Computed values

At the rev-vdW-DF2 level, TiBr4 adsorbed on Al-terminated Al3Ti(110) (remark: the program warned about an electronic state) shows a shortest adsorbate-surface Ti-Ti bond length of 2.81 Å, a closest Ti(ads)–Al(surf) contact of 3.02 Å, a closest Br(ads)–Al(surf) contact of 2.52 Å and a length of the longest Ti-Br bond within the adsorbed species of 2.61 Å.
At the rev-vdW-DF2 level, atomic Ti adsorbed on Si-terminated C54-TiSi2(111) precovered with 2.2 Ti(Cp) per nm² (periodic surface cell of 1.82 square nanometres) (remark: the program warned about an electronic state) shows a shortest adsorbate-surface Ti-Ti bond length of 2.49 Å and a closest Ti(ads)–Si(surf) contact of 2.55 Å.
At the rev-vdW-DF2 level, Ti(CH3NCH2)(N(CH3)2) adsorbed on Al-terminated γ-TiAl(110) shows a shortest adsorbate-surface Ti-Ti bond length of 2.58 Å, a closest Ti(ads)–Al(surf) contact of 2.70 Å, a closest C(ads)–Al(surf) contact of 2.23 Å, a closest N(ads)–Al(surf) contact of 1.96 Å, a Ti-C bond length of the adsorbed species of 2.21 Å and a length of the longest Ti-N bond within the adsorbed species of 2.11 Å.